Computed values

At the r2SCAN+rVV10 level, the Pd2SnBi(011) surface in Pmmn shows a surface energy per unit area of 1.08 J/m^2.
According to DFT (r2SCAN), Y3Bi2Te in I4/mmm has a magnetic moment per atom of 0.00 μB per atom.